Within r2SCAN meta-GGA, the LiCu3AlSbO6 (010) surface (C2) (remark: may be polar) is found to have a surface energy of 1.1 J/m².
Within r2SCAN+rVV10, the (301) surface of LiInI2 (I-42d) (remark: perhaps lowered by a distortion) is found to have a surface energy of 0.2 J/m².
The (01-12) surface of Pb2HfSnO6 (R3) was studied in r2SCAN meta-GGA (remark: may be polar), where its surface energy equals 1.0 J/m².
the Al2TeO6 (021) surface (Pbcn) was studied in r2SCAN meta-GGA, where its surface energy equals 1.6 J/m².